First-principles data

At the DFT-r2SCAN level, a Sn atom occupying an As lattice site (Sn_As) in Na3AlAs2 (space group Ibam) (1 of 16 replaced) shows a lattice parameter along the a axis of 6.938 Å, a b of 13.68 Å, a c-axis length of 6.181 Å, a ⟨d⟩ from the doped site to its 2 NNs of 2.744 Å and a change in average atomic volume of 1.233 %.
According to DFT-r2SCAN, Ru3RhPt (space group P3m1) has a lattice parameter along the a axis of 2.719 Å and a c-axis length of 21.74 Å.